Simulation summary

amorphous indium gallium oxide with an atomic In:Ga ratio of 2:1, O atom (bonded to 2 In and 2 Ga; 3.97 Å from the defect) at an O vacancy holding one H (charge -1; as H on metal; the missing O was bonded to 2 In and 1 Ga; nearest metals Ga at 1.9 Å, In at 2.1 Å, In at 2.3 Å, In at 3.2 Å and Ga at 3.3 Å); HSE06 on r2SCAN geometries (remark: such values missed their lab check; a learned potential made the glass; metals trap two of the electrons, and in HSE06 such forms are almost never as stable as charge +1); NQCC C_Q for ¹⁷O -1.98 MHz
alpha-Al2O3 (space group R-3c), C on O's site next to interstitial Cu, charge -1, atom: C with 4 Al at 1.86 to 1.95 Å and 1 Cu at 1.89 Å, part of the defect; HSE06 ΔSCF on r2SCAN geometries (remark: such values missed their lab check); C 1s XPS chemical shift vs. C on the Al site (q = +1) -13.14 eV
a-InGaZnO4 terminated by OH at an areal density of 6.9 nm⁻², band of the Si-O stretch of O bonded to Ga and Si (one mode per cell) at the reacting site before the step O-SiH2(NEt2)* + H2O → O-SiH2(OH)* + HNEt2 (earlier: SiH2(NEt2)2 binds at O-H and loses NEt2 as HNEt2), 1.2 nm² cell; r2SCAN+rVV10 (remark: such values missed their lab check in r2SCAN+rVV10; one small patch, and a learned potential made the glass); band position (harmonic approximation) 977 cm^-1; vibrational wavenumber in the harmonic approximation with hydrogen exchanged for deuterium 961 cm^-1
amorphous In-Ga-Zn oxide (In:Ga:Zn = 3:1:1), O atom (neighbours In at 2.05 Å (which has 6 O), In at 2.12 Å (6 O), In at 2.15 Å (6 O), In at 2.53 Å (6 O)), defect-free, quenched sample 7, 1 eV broadening, energy scale calibrated to ZnO's measured peak; r2SCAN with half a core hole (remark: such values missed their lab check; a learned potential made the glass); photon energy at which the O K-edge absorption cross section first reaches 0.25 Mb 531.70 eV; E_centroid (O K-edge XAS, 528–548 eV) 538.61 eV; location of the 1st of 2 maxima in the O K-edge absorption cross-section 533.7 eV; O K-edge absorption peak energy (2nd of 2 peaks) 540.1 eV